Calculated properties

Crystal	Symmetry	System	Functional	Remark	Result
orthorhombic SrSi6N8(110)/hexagonal MoTe2(0001), lattice match 2	-	-	r²SCAN+rVV10	-	shortest distance across 2.68 Å
vertical ScOBr/InSe heterostructure of monolayers	-	-	r²SCAN+rVV10 with HSE06 band edges	-	electron barrier from the lower sheet into the upper 0.798 eV
W2B	I4/mcm	partner: MgO(001), face: (0 0 1)	r²SCAN	-	work of adhesion to MgO(001) by r2SCAN 1.35 J/m²
P2/c InTaO4(010) on P63mc ZnO(10-10)	-	-	r²SCAN+rVV10	-	work of separation 1.93 J/m²; shortest distance across 1.97 Å; interface dipole -0.366 eV
cubic GaAs(110)/cubic K2SiF6(110)	-	-	r²SCAN+rVV10	-	work of separation 0.253 J/m²; shortest distance across 2.33 Å; interface dipole 0.747 eV
tetragonal TiAl3(112)/TiAl3-type NbGa3(112)	-	-	r²SCAN+rVV10	-	work of separation 3.62 J/m²; shortest distance across 2.64 Å; contact potential -0.135 eV
pyrite-type PdAs2(100)/stannite-type Ag2ZnSnS4(001)	-	-	r²SCAN+rVV10	-	shortest distance across 2.52 Å; interface dipole -0.105 eV
Fddd SrN6(001) on I-4 ZnGa2Te4(100)	-	-	r²SCAN+rVV10 with HSE06 band edges	-	valence offset (film less substrate) -1.98 eV; conduction offset (film less substrate) 1.39 eV
B2 NdZn(110)/orthorhombic YBO3(100)	-	-	r²SCAN+rVV10	-	shortest distance across 2.43 Å; interface dipole 1.20 eV
P63/mmc MoTe2(0001) on I-42m Zr3GeO8(101)	-	-	r²SCAN+rVV10 with HSE06 band edges	-	valence offset (film less substrate) 1.89 eV; conduction offset (film less substrate) -2.62 eV
Im-3m Li(100) on P6222 NbSi2(0001)	-	-	r²SCAN+rVV10	-	work of separation 1.81 J/m²; shortest distance across 2.41 Å; contact potential -0.987 eV
face-centered cubic Pt(111) on trigonal Hf2N2S(0001), lattice match 2	-	-	r²SCAN+rVV10 with HSE06 band edges	this method failed a lab check: a barrier's change between two metals on one substrate	electron barrier 0.507 eV; hole barrier 1.24 eV